crystal	method	remark	result
VRh3(110) on HoNiSb(110)	r²SCAN+rVV10 with HSE06 band edges	this method failed a lab check: a barrier's change between two metals on one substrate; 4f levels left out	electron barrier height 0.31 eV; hole barrier height 0.11 eV
MoP2(010) on Zn2PN3(100)	r²SCAN+rVV10 with HSE06 band edges	this method failed a lab check: a barrier's change between two metals on one substrate	electron barrier height 2.41 eV; hole barrier height 1.80 eV
TiRu(110) on CuAlTe2(110)	r²SCAN+rVV10 with HSE06 band edges	this method failed a lab check: a barrier's change between two metals on one substrate	electron barrier height 1.13 eV; hole barrier height 0.98 eV
V3Pd/CdZnTe2(001) interface	r²SCAN with HSE06 band edges	this method failed its lab check	electron barrier height 1.12 eV; hole barrier height 0.36 eV
Ti2N on 6H-SiC(000-1)	r²SCAN with HSE06 band edges	this method failed its lab check	electron barrier height 1.23 eV; hole barrier height 1.68 eV
MoRh3/SiGe(110) interface	r²SCAN with HSE06 band edges	this method failed its lab check	electron barrier height 0.70 eV; hole barrier height 0.33 eV
Sc(0001)–YF3(001) interface	r²SCAN+rVV10 with HSE06 band edges	-	electron barrier height 2.68 eV
1L-WS2 contacted by Al(110)	r²SCAN+rVV10 with HSE06 band edges	this method failed a lab check: a barrier's change between two contacts, against spectra	electron barrier height 0.333 eV; hole barrier height 1.733 eV
Zn(0001)–SrMoO4(001) interface	r²SCAN+rVV10 with HSE06 band edges	-	electron barrier height 0.91 eV
Y on Ge(110)	r²SCAN with HSE06 band edges	-	electron barrier height 0.60 eV; hole barrier height 0.05 eV
CuAl2(110) on InGaZnO4(11-20)	r²SCAN+rVV10 with HSE06 band edges	this method failed a lab check: a barrier's change between two metals on one substrate	electron barrier height -0.14 eV; hole barrier height 3.13 eV
CuAu(101)–HfGeO4(001) interface	r²SCAN+rVV10 with HSE06 band edges	-	electron barrier height 1.86 eV
Fm-3m Pd(110) on Pnma YF3(010)	r²SCAN+rVV10 with HSE06 band edges	this method failed a lab check: a barrier's change between two metals on one substrate	electron barrier height 4.06 eV; hole barrier height 6.26 eV
Ta5Si3/Si(111) interface, with C segregation	r²SCAN with HSE06 band edges	this method failed its lab check	electron barrier height 0.52 eV; hole barrier height 0.60 eV
V3B2/4H-SiC(0001) interface	r²SCAN with HSE06 band edges	this method failed its lab check	electron barrier height 0.99 eV; hole barrier height 2.15 eV
P6/mmm ThNi2(10-10) on Cmc21 Sr2Nb2O7(010)	r²SCAN+rVV10 with HSE06 band edges	this method failed a lab check: a barrier's change between two metals on one substrate	electron barrier height -0.12 eV; hole barrier height 4.18 eV
LaIr2/GaAs(001) interface	r²SCAN with HSE06 band edges	this method failed its lab check	electron barrier height 0.40 eV; hole barrier height 0.82 eV
Rh2Ge/β-Ga2O3(001) interface	r²SCAN with HSE06 band edges	this method failed its lab check	electron barrier height 1.26 eV; hole barrier height 2.93 eV
Ni3Sn4/AlGaN2(0001) interface	r²SCAN with HSE06 band edges	this method failed its lab check	electron barrier height 1.35 eV; hole barrier height 2.83 eV
YB12(100) on CaZnF4(001)	r²SCAN+rVV10 with HSE06 band edges	this method failed a lab check: a barrier's change between two metals on one substrate	electron barrier height 0.60 eV; hole barrier height 7.22 eV
TiIr3/InP(110) interface	r²SCAN with HSE06 band edges	this method failed its lab check	electron barrier height 0.49 eV; hole barrier height 0.85 eV
Ta3AlC2(0001) on ZnSe(111)A	r²SCAN+rVV10 with HSE06 band edges	this method failed a lab check: a barrier's change between two metals on one substrate	electron barrier height 0.40 eV; hole barrier height 1.94 eV
Sb(0001)–SrF2(111) interface	r²SCAN+rVV10 with HSE06 band edges	-	electron barrier height 4.15 eV
CuS2 on Si(110)	r²SCAN with HSE06 band edges	this method failed its lab check	electron barrier height 0.65 eV; hole barrier height 0.47 eV